Calculated properties

At the HSE06 hybrid DFT level, a (101̄1) slab of VSn (film thickness ~8 Å) shows a calculated energy band gap of 0.00 eV.